Computed values

## WRuGe2(110) slab (space group Fm-3m, #225), 4.3 Å film
r²SCAN+D3(BJ)-ATM results
surface energy: 1.15 J/m^2

## TaPd6Cu5(010) slab (space group Cmmm, #65), 17.6 Å film
r2SCAN meta-GGA results
calculated VBM–CBM gap: 0.00 eV

## Ga3AlP4 (space group I212121)
r²SCANh results
calculated width of the largest electronic gap close to E_F: 2.364 eV
calculated electronic gap between occupied and empty levels: 2.364 eV

## Ti12Hf3In (space group Imm2, #44)
SCAN+rVV10 results
remark: doubtful: it includes the strain energy of another functional's geometry
formation energy: -0.03 eV per atom

## Ca2PdAu(110) slab (space group Fm-3m, #225), 12.5 Å film
HISS+SOC results
work function φ: 2.87 eV

## La4PdAg3 (space group Pmm2, #25), neutral La vacancy defect (next to 6 Ag and 1 Pd), 32-atom cell, from the pure elements
r2SCAN meta-GGA results
formation energy E_f: 2.10 eV

## In3Ga5As7Sb (space group P1, #1), Al on the Ga site (site 2 of 5), 1 in 10
HSE06 hybrid DFT results
remark: doubtful: it includes the strain energy of another functional's geometry
substitutional energy: -0.33 eV

## KNa2Au3C6 (space group C2/m, #12)
PET-OMat-S (machine-learned potential) results
formation energy: 0.16 eV per atom